Relaxed structures from a DFT study of the fcc Cu(111) / 28.6 O atoms per nm² / fcc Cu(111) junction

They can include metastable forms and reference structures, such as a clean host or a free molecule. Learned potentials proposed many of the starting structures, and made any amorphous part.

One of the parted halves (Cu78O15), relaxed in r2SCAN with the first 24 atoms held:
93
Lattice="8.7589 0 0 -4.3794 7.5854 0 0 0 37" pbc="T T F"
Cu 2.92 0 6.5
Cu 7.299 0 6.5
Cu 0.73 1.264 6.5
Cu 5.109 1.264 6.5
Cu -1.46 2.528 6.5
Cu 2.92 2.528 6.5
Cu 0.73 3.793 6.5
Cu 5.109 3.793 6.5
Cu -1.46 5.057 6.5
Cu 2.92 5.057 6.5
Cu -3.65 6.321 6.5
Cu 0.73 6.321 6.5
Cu 1.46 0 8.564
Cu 5.839 0 8.564
Cu -0.73 1.264 8.564
Cu 3.65 1.264 8.564
Cu 1.46 2.528 8.564
Cu 5.839 2.528 8.564
Cu -0.73 3.793 8.564
Cu 3.65 3.793 8.564
Cu -2.92 5.057 8.564
Cu 1.46 5.057 8.564
Cu -0.73 6.321 8.564
Cu 3.65 6.321 8.564
Cu 4.39 0.004 10.607
Cu 2.179 1.269 10.585
Cu 0.005 2.542 10.603
Cu 4.398 2.506 10.631
Cu -2.179 3.786 10.63
Cu 2.204 3.81 10.606
Cu 4.391 5.044 10.65
Cu 0.01 5.068 10.597
Cu -2.188 6.338 10.608
Cu 2.224 6.325 10.642
Cu -4.369 7.579 10.641
Cu 6.58 1.248 10.652
Cu 2.931 0.078 12.639
Cu 2.897 2.534 12.617
Cu 0.727 3.826 12.649
Cu -1.375 5.136 12.607
Cu 0.754 6.332 12.649
Cu 0.744 1.309 12.664
Cu -1.413 2.498 12.686
Cu 5.065 3.638 12.683
Cu 2.917 5.039 12.739
Cu -3.626 6.352 12.699
Cu 5.164 1.181 12.761
Cu 3 7.552 12.792
O 5.964 4.773 14.001
Cu 1.606 2.685 14.65
Cu 3.961 2.191 14.72
Cu 1.893 6.31 14.745
Cu -0.493 6.795 14.725
Cu 0.379 0.228 14.797
Cu 6.94 1.216 14.821
Cu -1.299 4.07 14.856
Cu 4.421 5.066 14.96
O -2.231 7.301 15.49
O 0.262 3.575 15.717
O 5.43 1.792 15.877
O 3.026 5.479 16.092
Cu 2.421 1.109 16.647
Cu 0.31 5.104 16.748
Cu -2.309 5.953 16.729
Cu -0.185 2.163 16.8
Cu 5.125 0.29 16.884
Cu 5.84 3.157 17.001
Cu 2.98 3.912 17.047
Cu 3.483 7.034 16.987
O 2.711 2.351 17.987
O -2.429 4.611 17.995
O 0.396 6.455 18.006
O 8.216 0.9 18.084
Cu 4.914 5.369 18.887
Cu 1.938 6.3 19.029
Cu 6.769 1.42 19.147
Cu 0.831 0.316 19.227
Cu 4.064 2.047 19.216
Cu 1.357 2.857 19.167
Cu -1.165 4.022 19.21
Cu -0.877 6.946 19.268
O 3.566 6.132 19.841
Cu 3.109 4.223 20.086
O 0.068 3.341 20.338
O 5.442 1.764 20.411
O -2.178 7.521 20.377
Cu 0.864 4.794 21.096
Cu 5.604 0.072 21.174
Cu 5.159 3.389 21.258
Cu -2.863 6.105 21.276
Cu 3.278 5.541 22.127
O 1.549 6.142 22.099
O 4.985 4.88 22.254

One of the parted halves (Cu50O4), relaxed in r2SCAN with the first 24 atoms held:
54
Lattice="8.7589 0 0 -4.3794 7.5854 0 0 0 37" pbc="T T F"
Cu 2.751 0.009 28.291
Cu 7.131 0.009 28.291
Cu 0.562 1.274 28.291
Cu 4.941 1.274 28.291
Cu 2.751 2.538 28.291
Cu 7.131 2.538 28.291
Cu 0.562 3.802 28.291
Cu 4.941 3.802 28.291
Cu -1.628 5.066 28.291
Cu 2.751 5.066 28.291
Cu 0.562 6.33 28.291
Cu 4.941 6.33 28.291
Cu 4.211 0.009 30.355
Cu 8.59 0.009 30.355
Cu 2.021 1.274 30.355
Cu 6.401 1.274 30.355
Cu -0.168 2.538 30.355
Cu 4.211 2.538 30.355
Cu 2.021 3.802 30.355
Cu 6.401 3.802 30.355
Cu -0.168 5.066 30.355
Cu 4.211 5.066 30.355
Cu -2.358 6.33 30.355
Cu 2.021 6.33 30.355
O 1.804 1.065 22.055
Cu -0.003 1.035 22.198
Cu -1.925 6.971 22.245
O 6.94 0.9 22.269
Cu 2.532 6.73 22.744
O -1.536 5.267 22.874
O 2.742 4.966 22.961
Cu 2.038 1.304 23.982
Cu 6.395 1.34 24.054
Cu 6.39 3.846 24.05
Cu 4.223 0.036 24.204
Cu -0.168 2.539 24.246
Cu 4.222 2.546 24.236
Cu 1.965 3.792 24.17
Cu -0.11 5.107 24.159
Cu 4.172 5.076 24.194
Cu -2.411 6.323 24.393
Cu 4.217 7.576 24.35
Cu 5.699 0.011 26.175
Cu 3.467 1.267 26.205
Cu 1.315 2.534 26.193
Cu 5.71 2.536 26.159
Cu -0.886 3.826 26.214
Cu 1.293 5.08 26.209
Cu 1.298 0.03 26.284
Cu 7.842 1.288 26.272
Cu 3.472 3.797 26.254
Cu 5.639 5.032 26.257
Cu -0.85 6.34 26.275
Cu 3.477 6.325 26.275

One of the parted halves (Cu78O14), relaxed in r2SCAN with the first 24 atoms held:
92
Lattice="8.7589 0 0 -4.3794 7.5854 0 0 0 37" pbc="T T F"
Cu 2.92 0 6.5
Cu 7.299 0 6.5
Cu 0.73 1.264 6.5
Cu 5.109 1.264 6.5
Cu -1.46 2.528 6.5
Cu 2.92 2.528 6.5
Cu 0.73 3.793 6.5
Cu 5.109 3.793 6.5
Cu -1.46 5.057 6.5
Cu 2.92 5.057 6.5
Cu -3.65 6.321 6.5
Cu 0.73 6.321 6.5
Cu 1.46 0 8.564
Cu 5.839 0 8.564
Cu -0.73 1.264 8.564
Cu 3.65 1.264 8.564
Cu 1.46 2.528 8.564
Cu 5.839 2.528 8.564
Cu -0.73 3.793 8.564
Cu 3.65 3.793 8.564
Cu -2.92 5.057 8.564
Cu 1.46 5.057 8.564
Cu -0.73 6.321 8.564
Cu 3.65 6.321 8.564
Cu 4.387 0 10.607
Cu 6.587 1.25 10.638
Cu 2.182 1.264 10.586
Cu 0.01 2.542 10.604
Cu 4.393 2.508 10.623
Cu -2.179 3.789 10.632
Cu 2.203 3.814 10.605
Cu 4.389 5.046 10.648
Cu 0.007 5.069 10.603
Cu -2.186 6.34 10.62
Cu 2.217 6.329 10.644
Cu -4.368 7.575 10.641
Cu 2.881 2.547 12.613
Cu -1.378 5.137 12.624
Cu 2.942 0.091 12.672
Cu 5.181 1.186 12.705
Cu 0.742 1.292 12.66
Cu -1.407 2.502 12.678
Cu 5.056 3.633 12.672
Cu 0.726 3.828 12.654
Cu 2.912 5.048 12.736
Cu -3.626 6.346 12.705
Cu 0.748 6.333 12.668
Cu 2.998 7.552 12.793
O 5.933 4.753 14.002
Cu 1.542 2.605 14.641
Cu 3.882 1.926 14.666
Cu 0.312 0.197 14.801
Cu 6.853 1.237 14.79
Cu 1.901 6.326 14.76
Cu -0.534 6.72 14.759
Cu -1.344 4.055 14.875
Cu 4.392 5.039 14.96
O -2.29 7.234 15.51
O 0.217 3.532 15.716
O 5.356 1.807 15.88
O 2.998 5.411 16.102
Cu 2.339 1.059 16.651
Cu -0.279 2.102 16.755
Cu 0.322 5.051 16.758
Cu -2.447 5.952 16.813
Cu 5.142 0.268 16.862
Cu 5.676 3.193 17.015
Cu 3.445 6.884 17.101
Cu 2.898 4.019 17.297
O 2.534 2.33 17.98
O 0.639 6.396 17.978
O 8.099 0.849 18.053
O 5.995 4.649 18.071
Cu 0.794 0.233 19.042
Cu 4.458 5.386 19.019
Cu 6.683 1.423 19.098
Cu 3.947 1.964 19.131
Cu 1.099 2.868 19.065
Cu -0.783 6.868 19.055
Cu -1.405 4.094 19.178
Cu 2.13 6.07 19.228
Cu 2.904 3.949 20.131
O -2.127 7.511 20.089
O 5.347 1.803 20.327
O -0.141 3.408 20.273
Cu 0.736 4.832 20.988
Cu -2.955 6.177 20.982
Cu 5.583 0.118 21.051
Cu 5.106 3.478 21.082
Cu 3.248 5.654 21.723
O 1.508 6.176 21.941
O 4.933 5.003 22.036

One of the parted halves (Cu50O5), relaxed in r2SCAN with the first 24 atoms held:
55
Lattice="8.7589 0 0 -4.3794 7.5854 0 0 0 37" pbc="T T F"
Cu 2.751 0.009 28.291
Cu 7.131 0.009 28.291
Cu 0.562 1.274 28.291
Cu 4.941 1.274 28.291
Cu 2.751 2.538 28.291
Cu 7.131 2.538 28.291
Cu 0.562 3.802 28.291
Cu 4.941 3.802 28.291
Cu -1.628 5.066 28.291
Cu 2.751 5.066 28.291
Cu 0.562 6.33 28.291
Cu 4.941 6.33 28.291
Cu 4.211 0.009 30.355
Cu 8.59 0.009 30.355
Cu 2.021 1.274 30.355
Cu 6.401 1.274 30.355
Cu -0.168 2.538 30.355
Cu 4.211 2.538 30.355
Cu 2.021 3.802 30.355
Cu 6.401 3.802 30.355
Cu -0.168 5.066 30.355
Cu 4.211 5.066 30.355
Cu -2.358 6.33 30.355
Cu 2.021 6.33 30.355
O 1.833 1.238 22.083
Cu 0.046 1.082 22.225
Cu -1.895 7.147 22.242
O 7.016 0.879 22.363
O -1.495 5.46 22.821
Cu 2.181 6.787 22.872
O 4.788 3.821 23.086
O 1.627 5.116 23.061
Cu 6.49 3.848 23.925
Cu 2.016 1.279 24.045
Cu -0.041 5.1 24.041
Cu 6.417 1.355 24.14
Cu 4.252 0.017 24.191
Cu 4.186 2.48 24.177
Cu 2.034 3.735 24.217
Cu 4.111 5.158 24.193
Cu -0.156 2.528 24.272
Cu 4.184 7.562 24.33
Cu -2.394 6.321 24.365
Cu 5.687 0.016 26.197
Cu 3.477 1.261 26.19
Cu 1.318 2.519 26.236
Cu 5.698 2.541 26.183
Cu -0.911 3.842 26.171
Cu 1.293 5.069 26.228
Cu 1.29 0.018 26.271
Cu 7.847 1.297 26.284
Cu 3.478 3.794 26.258
Cu 5.642 5.048 26.26
Cu -0.857 6.325 26.261
Cu 3.464 6.326 26.266

One of the parted halves (Cu48O4), relaxed in r2SCAN with the first 24 atoms held:
52
Lattice="8.7589 0 0 -4.3794 7.5854 0 0 0 37" pbc="T T F"
Cu 2.92 0 6.5
Cu 7.299 0 6.5
Cu 0.73 1.264 6.5
Cu 5.109 1.264 6.5
Cu -1.46 2.528 6.5
Cu 2.92 2.528 6.5
Cu 0.73 3.793 6.5
Cu 5.109 3.793 6.5
Cu -1.46 5.057 6.5
Cu 2.92 5.057 6.5
Cu -3.65 6.321 6.5
Cu 0.73 6.321 6.5
Cu 1.46 0 8.564
Cu 5.839 0 8.564
Cu -0.73 1.264 8.564
Cu 3.65 1.264 8.564
Cu 1.46 2.528 8.564
Cu 5.839 2.528 8.564
Cu -0.73 3.793 8.564
Cu 3.65 3.793 8.564
Cu -2.92 5.057 8.564
Cu 1.46 5.057 8.564
Cu -0.73 6.321 8.564
Cu 3.65 6.321 8.564
Cu 4.391 0.011 10.591
Cu 2.195 1.251 10.608
Cu 6.59 1.268 10.637
Cu -0.008 2.524 10.608
Cu 4.379 2.543 10.637
Cu -2.178 3.803 10.591
Cu 2.189 3.782 10.624
Cu 4.385 5.044 10.609
Cu 0.021 5.061 10.637
Cu -2.19 6.336 10.637
Cu 2.182 6.316 10.608
Cu 4.379 7.575 10.624
Cu 0.708 1.219 12.639
Cu 2.898 5.012 12.639
Cu 7.286 0.047 12.697
Cu 5.131 1.297 12.674
Cu 2.974 2.538 12.699
Cu 7.31 2.498 12.7
Cu 0.716 3.839 12.696
Cu 5.084 3.783 12.702
Cu -1.438 5.091 12.673
Cu -3.595 6.33 12.698
Cu 0.742 6.29 12.699
Cu -1.486 7.577 12.701
O 4.396 0.02 13.81
O 1.448 2.5 13.764
O -2.172 3.815 13.811
O 3.637 6.293 13.764

One of the parted halves (Cu80O15), relaxed in r2SCAN with the first 24 atoms held:
95
Lattice="8.7589 0 0 -4.3794 7.5854 0 0 0 37" pbc="T T F"
Cu 2.751 0.009 28.291
Cu 7.131 0.009 28.291
Cu 0.562 1.274 28.291
Cu 4.941 1.274 28.291
Cu 2.751 2.538 28.291
Cu 7.131 2.538 28.291
Cu 0.562 3.802 28.291
Cu 4.941 3.802 28.291
Cu -1.628 5.066 28.291
Cu 2.751 5.066 28.291
Cu 0.562 6.33 28.291
Cu 4.941 6.33 28.291
Cu 4.211 0.009 30.355
Cu 8.59 0.009 30.355
Cu 2.021 1.274 30.355
Cu 6.401 1.274 30.355
Cu -0.168 2.538 30.355
Cu 4.211 2.538 30.355
Cu 2.021 3.802 30.355
Cu 6.401 3.802 30.355
Cu -0.168 5.066 30.355
Cu 4.211 5.066 30.355
Cu -2.358 6.33 30.355
Cu 2.021 6.33 30.355
O 0.952 1.122 15.2
O -0.731 5.193 15.22
O 3.487 3.639 15.304
Cu 2.057 2.556 15.429
Cu 0.661 6.306 15.764
Cu 2.967 5.318 15.861
Cu -0.573 1.651 15.978
Cu 4.978 2.847 15.982
Cu -2.35 5.306 16.037
O 2.314 7.001 16.027
Cu 2.249 0.275 16.163
Cu 0.204 3.993 16.296
O 6.517 2.076 16.677
O 4.73 5.575 16.788
O -0.524 7.463 16.978
Cu 6.437 0.49 17.696
Cu -1.717 3.35 17.91
Cu -3.88 7.003 17.911
Cu 0.98 2.56 18.014
Cu 3.953 1.351 18.07
Cu 4.415 4.269 18.072
Cu 1.625 4.881 18.08
Cu -1.005 6.084 18.118
O 2.002 6.631 18.886
O 0.595 0.91 18.971
O 4.134 2.814 19.189
O -1.38 4.64 19.212
Cu 2.071 0.445 19.948
Cu 2.48 3.386 19.948
Cu 0.247 4.047 20.047
Cu 0.621 7.031 20.036
Cu -0.654 1.423 20.229
Cu 3.159 6.029 20.188
Cu -2.774 5.021 20.315
Cu 5.456 2.354 20.377
O -0.876 7.565 20.976
O 4.5 5.39 21.303
O 6.837 1.888 21.478
Cu 1.311 2.726 21.945
Cu 1.347 5.184 21.992
Cu -3.855 7.029 22.042
Cu 6.444 0.048 22.108
Cu 3.696 1.49 22.137
Cu -1.129 3.592 22.111
Cu -1.046 6.021 22.103
Cu 3.59 3.893 22.167
O 0.667 1.108 22.842
Cu 2.061 3.812 24.125
Cu -0.157 5.001 24.085
Cu 2.023 6.304 24.148
Cu -0.097 7.55 24.08
Cu 2.152 1.25 24.156
Cu 6.362 1.312 24.226
Cu -0.178 2.539 24.185
Cu 4.243 2.585 24.199
Cu 6.389 3.833 24.202
Cu 4.24 5.102 24.228
Cu -2.337 6.312 24.192
Cu 4.125 7.579 24.274
Cu 1.307 0.013 26.234
Cu 3.501 1.256 26.208
Cu 1.312 2.533 26.216
Cu -0.877 3.798 26.226
Cu 1.29 5.047 26.206
Cu -0.871 6.328 26.208
Cu 1.3 7.583 26.233
Cu 7.858 1.289 26.263
Cu 5.677 2.554 26.253
Cu 3.479 3.804 26.252
Cu 5.676 5.079 26.258
Cu 3.475 6.333 26.256

One of the parted halves (Cu55O4), relaxed in r2SCAN with the first 24 atoms held:
59
Lattice="8.7589 0 0 -4.3794 7.5854 0 0 0 37" pbc="T T F"
Cu 2.92 0 6.5
Cu 7.299 0 6.5
Cu 0.73 1.264 6.5
Cu 5.109 1.264 6.5
Cu -1.46 2.528 6.5
Cu 2.92 2.528 6.5
Cu 0.73 3.793 6.5
Cu 5.109 3.793 6.5
Cu -1.46 5.057 6.5
Cu 2.92 5.057 6.5
Cu -3.65 6.321 6.5
Cu 0.73 6.321 6.5
Cu 1.46 0 8.564
Cu 5.839 0 8.564
Cu -0.73 1.264 8.564
Cu 3.65 1.264 8.564
Cu 1.46 2.528 8.564
Cu 5.839 2.528 8.564
Cu -0.73 3.793 8.564
Cu 3.65 3.793 8.564
Cu -2.92 5.057 8.564
Cu 1.46 5.057 8.564
Cu -0.73 6.321 8.564
Cu 3.65 6.321 8.564
Cu 2.231 1.267 10.637
Cu 6.567 1.26 10.579
Cu 0.025 2.54 10.596
Cu -2.192 3.804 10.606
Cu 2.202 3.772 10.648
Cu 0.011 5.053 10.624
Cu -2.182 6.321 10.645
Cu 2.205 6.304 10.591
Cu -4.361 7.583 10.601
Cu 0.005 7.582 10.623
Cu 4.386 2.547 10.673
Cu 4.414 5.068 10.663
Cu 7.3 0.002 12.594
Cu 0.727 1.307 12.582
Cu -1.434 2.488 12.552
Cu 2.942 5.055 12.623
Cu 0.78 6.338 12.641
Cu 5.14 1.243 12.659
Cu 0.734 3.799 12.73
Cu -1.423 5.019 12.67
Cu 5.06 6.381 12.722
Cu -1.408 7.558 12.689
Cu 2.947 2.533 12.792
Cu 5.157 3.809 12.764
O -3.642 7.159 14.602
Cu 1.826 1.003 14.726
Cu -1.749 3.522 14.696
Cu -0.089 5.282 14.731
Cu -2.383 5.82 14.71
Cu 6.255 0.051 14.852
Cu 4.673 2.234 14.909
O 2.864 2.505 14.933
Cu 2.268 4.241 14.858
O 6.416 1.844 15.221
O 1.592 5.873 15.251

One of the parted halves (Cu73O15), relaxed in r2SCAN with the first 24 atoms held:
88
Lattice="8.7589 0 0 -4.3794 7.5854 0 0 0 37" pbc="T T F"
Cu 2.751 0.009 28.291
Cu 7.131 0.009 28.291
Cu 0.562 1.274 28.291
Cu 4.941 1.274 28.291
Cu 2.751 2.538 28.291
Cu 7.131 2.538 28.291
Cu 0.562 3.802 28.291
Cu 4.941 3.802 28.291
Cu -1.628 5.066 28.291
Cu 2.751 5.066 28.291
Cu 0.562 6.33 28.291
Cu 4.941 6.33 28.291
Cu 4.211 0.009 30.355
Cu 8.59 0.009 30.355
Cu 2.021 1.274 30.355
Cu 6.401 1.274 30.355
Cu -0.168 2.538 30.355
Cu 4.211 2.538 30.355
Cu 2.021 3.802 30.355
Cu 6.401 3.802 30.355
Cu -0.168 5.066 30.355
Cu 4.211 5.066 30.355
Cu -2.358 6.33 30.355
Cu 2.021 6.33 30.355
Cu 3.245 1.255 16.064
O 4.854 2.09 16.341
O 3.113 5.254 16.44
O 1.646 0.463 16.501
Cu 1.496 4.492 16.517
O -0.265 4.035 16.596
Cu 4.156 3.754 16.689
Cu -2.942 6.456 17.359
Cu 3.145 6.786 17.405
Cu -0.662 2.519 17.49
Cu 4.866 0.885 17.723
Cu -0.363 5.497 17.679
Cu 1.772 1.701 17.866
O 5.338 4.754 17.982
O 7.601 0.881 18.239
O 0.074 6.963 18.747
O 2.304 3.059 18.983
Cu -2.112 4.343 19.182
Cu 4.134 5.208 19.335
Cu 0.204 0.381 19.437
Cu 6.46 1.454 19.579
Cu 1.463 6.273 19.749
Cu -1.463 7.182 19.735
Cu 0.738 3.519 19.75
Cu 3.741 2.47 19.91
O -0.866 4.034 20.517
O 2.939 5.692 20.699
O -2.975 7.403 20.767
O 5.26 2.036 20.865
Cu 2.046 1.262 21.712
Cu -0.931 2.635 21.706
Cu -0.292 5.361 21.651
Cu 3.178 7.227 21.735
Cu 4.961 0.478 21.824
Cu 2.805 4.2 21.808
Cu 5.285 3.604 22.023
Cu -3.255 5.998 22.081
O 7.814 1.162 22.78
O 2.626 2.626 22.803
O 0.523 6.503 22.831
Cu 4.274 5.047 23.997
Cu 4.266 2.551 24.119
Cu 6.429 3.867 24.117
Cu 2.104 6.296 24.123
Cu 4.294 7.534 24.148
Cu 2.01 1.245 24.248
Cu 6.368 1.308 24.162
Cu -0.166 2.561 24.211
Cu -0.19 5.04 24.201
Cu 4.18 0.063 24.28
Cu 1.987 3.839 24.253
Cu -2.327 6.333 24.265
Cu 1.296 0.014 26.247
Cu 5.702 0.011 26.234
Cu 3.496 1.29 26.25
Cu 7.869 1.257 26.234
Cu 5.675 2.536 26.191
Cu -0.896 3.809 26.218
Cu 3.503 3.813 26.219
Cu 5.672 5.048 26.249
Cu 1.31 5.08 26.235
Cu 3.5 6.306 26.171
Cu 1.284 2.545 26.261
Cu -0.888 6.33 26.274

One of the parted halves (Cu51O4), relaxed in r2SCAN with the first 24 atoms held:
55
Lattice="8.7589 0 0 -4.3794 7.5854 0 0 0 37" pbc="T T F"
Cu 2.92 0 6.5
Cu 7.299 0 6.5
Cu 0.73 1.264 6.5
Cu 5.109 1.264 6.5
Cu -1.46 2.528 6.5
Cu 2.92 2.528 6.5
Cu 0.73 3.793 6.5
Cu 5.109 3.793 6.5
Cu -1.46 5.057 6.5
Cu 2.92 5.057 6.5
Cu -3.65 6.321 6.5
Cu 0.73 6.321 6.5
Cu 1.46 0 8.564
Cu 5.839 0 8.564
Cu -0.73 1.264 8.564
Cu 3.65 1.264 8.564
Cu 1.46 2.528 8.564
Cu 5.839 2.528 8.564
Cu -0.73 3.793 8.564
Cu 3.65 3.793 8.564
Cu -2.92 5.057 8.564
Cu 1.46 5.057 8.564
Cu -0.73 6.321 8.564
Cu 3.65 6.321 8.564
Cu 2.186 1.27 10.609
Cu 6.588 1.268 10.589
Cu 4.377 2.527 10.586
Cu 2.199 3.798 10.607
Cu 6.576 3.773 10.609
Cu 0.025 5.057 10.608
Cu 4.399 5.069 10.65
Cu -2.19 6.325 10.594
Cu 2.21 6.343 10.627
Cu -0.005 7.558 10.626
Cu 0.001 0.001 10.653
Cu 0.014 2.539 10.69
Cu 5.084 1.223 12.571
Cu 2.959 2.538 12.625
Cu -1.468 5.034 12.572
Cu 3.006 5.115 12.641
Cu 7.301 0.043 12.717
Cu 0.739 1.319 12.722
Cu -1.451 2.595 12.744
Cu 0.72 3.769 12.74
Cu 5.108 3.792 12.676
Cu 0.713 6.318 12.708
Cu 5.12 6.291 12.738
Cu -1.397 7.533 12.661
O 1.496 0.014 13.961
O 6.523 1.351 13.99
O 1.54 5.083 13.952
Cu 2.519 1.28 14.786
Cu 5.052 2.118 14.789
Cu 2.604 3.834 14.76
O 3.516 2.548 15.654

One of the parted halves (Cu77O15), relaxed in r2SCAN with the first 24 atoms held:
92
Lattice="8.7589 0 0 -4.3794 7.5854 0 0 0 37" pbc="T T F"
Cu 2.751 0.009 28.291
Cu 7.131 0.009 28.291
Cu 0.562 1.274 28.291
Cu 4.941 1.274 28.291
Cu 2.751 2.538 28.291
Cu 7.131 2.538 28.291
Cu 0.562 3.802 28.291
Cu 4.941 3.802 28.291
Cu -1.628 5.066 28.291
Cu 2.751 5.066 28.291
Cu 0.562 6.33 28.291
Cu 4.941 6.33 28.291
Cu 4.211 0.009 30.355
Cu 8.59 0.009 30.355
Cu 2.021 1.274 30.355
Cu 6.401 1.274 30.355
Cu -0.168 2.538 30.355
Cu 4.211 2.538 30.355
Cu 2.021 3.802 30.355
Cu 6.401 3.802 30.355
Cu -0.168 5.066 30.355
Cu 4.211 5.066 30.355
Cu -2.358 6.33 30.355
Cu 2.021 6.33 30.355
O -2.129 3.844 14.721
O -0.446 1.23 15.123
Cu -1.702 5.474 15.37
Cu -0.664 3.168 15.611
Cu 0.937 0.3 15.796
Cu 5.116 4.13 15.759
Cu 6.812 1.069 16.081
O -1.909 7.003 16.377
O 3.632 4.826 16.561
O 0.741 3.09 16.809
O 5.219 1.242 16.941
Cu 2.854 0.714 17.619
Cu 3.909 6.207 17.699
Cu 0.176 1.667 17.814
Cu 3.253 3.591 17.821
Cu -2.189 5.721 17.771
Cu 5.838 2.728 17.853
Cu 0.741 4.461 17.959
Cu 0.955 7.403 18.036
O 8.53 0.122 18.777
O 2.907 2.09 18.86
O -2.429 4.225 18.869
O 0.944 5.904 19.087
Cu 7.219 0.645 19.932
Cu 4.375 1.786 19.91
Cu 4.747 4.607 19.904
Cu 1.549 2.583 19.999
Cu -1.13 3.614 20.008
Cu 2.476 5.256 20.05
Cu -0.562 6.323 20.061
Cu -3.374 7.214 20.061
O 5.891 1.474 20.889
O 0.152 2.922 21.144
O -1.974 6.725 21.161
Cu 5.532 0.012 21.931
Cu 2.678 0.8 21.931
Cu 3.503 3.994 21.864
Cu 3.611 6.453 21.917
Cu 0.593 4.516 21.967
Cu -0.107 1.242 22.098
Cu 5.9 2.913 22.131
Cu -2.943 5.298 22.12
O 2.803 2.442 22.799
O 0.562 6.144 22.869
Cu 6.47 1.276 24.078
Cu 4.326 2.521 24.116
Cu 4.265 5.067 24.076
Cu 2.138 6.308 24.123
Cu 4.223 7.569 24.138
Cu 4.191 0.029 24.197
Cu 1.936 1.247 24.231
Cu -0.206 2.553 24.21
Cu 2.015 3.798 24.164
Cu 6.411 3.864 24.221
Cu -0.225 5.015 24.29
Cu -2.359 6.362 24.26
Cu 5.695 0.007 26.204
Cu 3.495 1.279 26.216
Cu 7.864 1.258 26.233
Cu 5.677 2.515 26.205
Cu 1.291 2.553 26.25
Cu 3.502 3.8 26.2
Cu 1.323 5.063 26.226
Cu 3.493 6.312 26.201
Cu 1.291 0.026 26.259
Cu -0.896 3.802 26.27
Cu 5.666 5.068 26.263
Cu -0.891 6.345 26.271

One of the parted halves (Cu51O5), relaxed in r2SCAN with the first 24 atoms held:
56
Lattice="8.7589 0 0 -4.3794 7.5854 0 0 0 37" pbc="T T F"
Cu 2.92 0 6.5
Cu 7.299 0 6.5
Cu 0.73 1.264 6.5
Cu 5.109 1.264 6.5
Cu -1.46 2.528 6.5
Cu 2.92 2.528 6.5
Cu 0.73 3.793 6.5
Cu 5.109 3.793 6.5
Cu -1.46 5.057 6.5
Cu 2.92 5.057 6.5
Cu -3.65 6.321 6.5
Cu 0.73 6.321 6.5
Cu 1.46 0 8.564
Cu 5.839 0 8.564
Cu -0.73 1.264 8.564
Cu 3.65 1.264 8.564
Cu 1.46 2.528 8.564
Cu 5.839 2.528 8.564
Cu -0.73 3.793 8.564
Cu 3.65 3.793 8.564
Cu -2.92 5.057 8.564
Cu 1.46 5.057 8.564
Cu -0.73 6.321 8.564
Cu 3.65 6.321 8.564
Cu 2.181 1.262 10.596
Cu 6.586 1.274 10.588
Cu 4.377 2.535 10.598
Cu -2.181 3.781 10.607
Cu 2.2 3.792 10.592
Cu 0.021 5.058 10.617
Cu 4.401 5.065 10.642
Cu -2.189 6.323 10.611
Cu 2.207 6.352 10.611
Cu -0.011 7.561 10.623
Cu 0.012 2.546 10.673
Cu 4.382 7.564 10.677
Cu 5.084 1.221 12.58
Cu 2.935 2.533 12.621
Cu -1.383 5.045 12.615
Cu 2.968 5.117 12.59
Cu 7.297 0.034 12.725
Cu 0.723 1.328 12.695
Cu -1.427 2.573 12.717
Cu 5.044 3.721 12.711
Cu 0.749 3.77 12.737
Cu 0.718 6.338 12.7
Cu -1.404 7.573 12.667
Cu 5.059 6.316 12.854
O -2.781 4.893 13.802
O 1.549 5.105 13.941
O 1.515 0.152 13.966
O 6.523 1.344 13.968
Cu 2.545 1.371 14.808
Cu 5.069 2.106 14.82
Cu 2.625 3.881 14.766
O 3.554 2.618 15.678
